Calculated properties

SrPtSeO₆ in P312 by DFT-r2SCAN => bulk elastic modulus 117 GPa
CH3NH3F in R3m by r2SCAN+rVV10 => density of states effective mass for electrons 1.8 m_e, effective density of states in the conduction band at 300 K 6.2e+19 cm⁻³, energy separation to the next conduction band 2.36 eV, hole effective mass 4.3 m_e, mdh* 12 m_e, 300 K effective density of valence-band states NV 1.1e+21 cm⁻³
ordered SrMg₀.₈Zn₀.₂ in P4/mmm by DFT-r2SCAN (remark: metallic, and in good metals electrons carry most of the heat) => Pugh's ratio B/G 1.60, P-wave velocity VP 3.76 km/s, transverse elastic wave velocity vt 2.19 km/s, mean sound velocity vm 2.43 km/s, Debye temperature 221 K, κ_min 0.42 W/(m K)
AlNb₄Te₄ in Pbam by r2SCAN+rVV10 => Fermi-level density of states g(EF) in the presence of SOC 0.66 per eV per atom
Ce3Ru4Al12 in P63/mmc by DFT-r2SCAN => Drude plasma energy ħΩ_p 1.35 eV, root-mean-square Fermi velocity 1.73 ×10⁵ m/s, resistivity–mean free path product (ρλ) 61.4 ×10⁻¹⁶ Ω m², lowest free-carrier plasma energy 0.73 eV, highest plasma frequency ωp in any direction 1.58 eV, figure of merit ρλ along the optimal transport axis 50.0 ×10⁻¹⁶ Ω m²
MnIn₂F₈ in C2/m by r2SCAN+U => 11 component of the elastic stiffness tensor in Voigt notation 200 GPa, 12 component of the elastic stiffness tensor in Voigt notation 63.4 GPa, 13 component of the elastic stiffness tensor in Voigt notation 86.6 GPa, 22 component of the elastic stiffness tensor in Voigt notation 176 GPa, 23 component of the elastic stiffness tensor in Voigt notation 40.9 GPa, 33 component of the elastic stiffness tensor in Voigt notation 83.7 GPa
Sc2IrIn in P4/mmm by DFT-r2SCAN => real part of the dielectric function at 633 nm 0.90, imaginary part of the dielectric function at 633 nm 20
YCuS₂ in R3̄m by r2SCAN+rVV10 shifted to the HSE06 gap => long-wavelength limit of the optical refractive index n∞ 2.23, high-frequency relative permittivity 4.95, 589 nm refractive index 2.34, optical birefringence (λ → ∞) 0.152, double refraction for 589 nm light 0.170, constringence 14
PdRh₃Te₆ in R3 by DFT-r2SCAN => Pd 4d orbital occupancy per atom 9.2, palladium 4d band centre (filled states only, Fermi level at zero) -3.73 eV, Rh 4d orbital occupancy per atom 8.4, rhodium 4d band centre (filled states only, Fermi level at zero) -2.86 eV, Te 5s orbital occupancy per atom 1.8, tellurium 5s band centre (filled states only, Fermi level at zero) -11.93 eV
Sr₂AuRhO₆ in C2/m by DFT-r2SCAN => electron band mass 6.10 m_e
C₉H₇IN₂O in P1̄ by r2SCAN + SOC => hole-band spin splitting 0.00 meV, spin-splitting coefficient αVB 0.00 eV Å, magnitude of the conduction-band spin splitting 0.00 meV, SOC-induced spin-splitting parameter α (conduction band) 0.00 eV Å
MnPd₆Zn₃ in P2₁/m by DFT-r2SCAN => Drude plasma energy ħΩ_p 4.25 eV, root-mean-square Fermi velocity 6.14 ×10⁵ m/s, resistivity–mean free path product (ρλ) 17.8 ×10⁻¹⁶ Ω m², lowest free-carrier plasma energy 3.35 eV, highest plasma frequency ωp in any direction 5.02 eV, figure of merit ρλ along the optimal transport axis 13.1 ×10⁻¹⁶ Ω m²